* Sc4P3S [Cmmm], (201) face, terminated by Sc4P3S over Sc4P3S: r2SCAN surface energy γ 0.8 J/m^2
* BaSrSnSe4 [Ama2], (110) surface, ending in Se over Se and Se: r2SCAN+rVV10 surface energy γ 0.4 J/m^2
* Cs2CrCl4 [I4/mmm], (001) surface, ending in CsCl over CrCl2: r2SCAN+rVV10 surface energy γ 0.1 J/m^2
* CuSiF6·4H2O [P2_1/c], (111) face, terminated by F over 2 H: r2SCAN+rVV10 surface energy γ 0.3 J/m^2
* CaSc3Rh4 [R-3m], (01-12) surface, ending in half a plane of Sc over 2 Rh: r2SCAN surface energy γ 1.8 J/m^2
* PrRbTe4 [P4/nbm], (001) face, terminated by a half layer of Rb over 2 Te: r2SCAN+rVV10 (remark: The ionisation energy lies outside the usual range, so it may be wrong) surface energy γ 0.4 J/m^2
* 15R-SiC [R3m], (11-20) surface, ending in SiC over SiC: r2SCAN surface energy γ 3.1 J/m^2 [measured: SiC (phase not stated): mean surface energy 2.8 J/m² (ceramic)]
* PtFe4 [I4/m], (101) face, terminated by Fe over Fe and Pt: r2SCAN surface energy γ 2.3 J/m^2